Simulation summary

orthorhombic Sr2LaGaSe5 (Cmc21, #36) was studied in r2SCAN+rVV10, where its splitting of the top two valence bands equals 0.00 eV. Within r2SCAN+rVV10, orthorhombic C4H3BF2LiNO4 (Pnma, #62) is found to have a B quadrupolar coupling magnitude of 0.597 MHz, a highest nuclear quadrupole resonance frequency of boron of 0.305 MHz, a N-site Vzz of -6.85 ×10²¹ V/m², an EFG asymmetry parameter η at the N site of 0.04, a N quadrupolar coupling magnitude of 3.39 MHz and a highest nuclear quadrupole resonance frequency of nitrogen of 2.58 MHz. Within DFT (r2SCAN), monoclinic Y3Sc2 (C2/c, #15) is found to have an yttrium 4d occupation number per atom of 2.2, a band center ε_4d − EF of occupied Y states of -1.03 eV, a scandium 3d occupation number per atom of 1.7 and a band center ε_3d − EF of occupied Sc states of -0.85 eV. Within DFT (r2SCAN), rhombohedral Y2RuAl3 (R-3m, #166) is found to have an Y 4d PDOS at EF (states/eV/Y atom) of 0.71, a Ru 4d PDOS at EF (states/eV/Ru atom) of 1.15 and an Al 3p PDOS at EF (states/eV/Al atom) of 0.31.